DFT results

Calculations on the reaction Si2H6(g) → Si2H5* + H* (dissociative adsorption) at the two atoms of one dimer (bare Si and bare Si) on otherwise Cl-covered Si(001) with a (2×1) reconstruction (in-plane supercell area 2.36 nm²) with HSE06-D3(BJ)//r²SCAN+rVV10 with a ωB97M-V cluster correction (remark: not checked against measurements) yield a ΔE_ads before reaction (negative if bound) of -0.79 eV and a reaction energy from separated reactants to product of -2.52 eV.
With ωB97M(2)//PBE0-D3(BJ), we obtain for the gas-phase reaction IrI3 + NH3 → IrI2(NH2) + HI (remark: not checked against measurements; a ground state's spin is unsure; the products need a change of spin; the barrier from the reactants' complex may be much higher) a ΔH^‡ at 298 K for one step, referenced to isolated reactants of 51.2 kJ mol⁻¹.
With ωB97M-V//r²SCAN+rVV10, we obtain for an inhibitor layer of acetic acid (bound by AcOH + OH* → C2H3O2* + H2O) on methylated amorphous SiO2 (a model of SiOCH), with 2.8 Si-CH3 and 1.4 OH per nm² (1.45 nm² cell) (remark: r2SCAN+rVV10 missed its lab check on layers' densities and losses; another form might fill its gaps; one patch of a glass that a learned potential made; the slab may have a lower form) a saturation packing density, limited by available sites or by a loss of over 0.6 eV in energy gain relative to the first molecule of 0.7 molecules per nm².
Calculations on a capacitor at V = 0 (film: wurtzite AlN (0001), both electrodes: TiN (111) with Ti termination) (12 cation planes thick, rock-salt TiN strained to fit the film, abrupt single-domain model, at the interface that the polarization points toward) with r²SCAN+rVV10 (remark: not checked against measurements; the film reconstructed here) yield an out-of-plane separation Δz between the film's outermost cations and the electrode's terminating plane of 2.26 Å, a corrugation of the electrode plane nearest the film of 0.00 Å, an electrode Bader charge (half nearest the interface) of 4.60 e/nm², a Bader atomic charge averaged over the film's outermost N atoms of -2.41 e and a maximum protrusion of film nitrogen beyond the film's outermost cations of -0.63 Å.